DFT results

SnCl₄ on Ru(0001) precovered with 0.25 ML O in hcp sites, (2×2) cell, coverage 0.99 per nm², reacted: split into SnCl3 (on O and Ru) and Cl (on Ru), 1 Sn-Cl bond opened
functional: r2SCAN+rVV10
shortest bond from adsorbate Cl to surface Ru: 2.46 Å
shortest bond from adsorbate Sn to surface O: 2.06 Å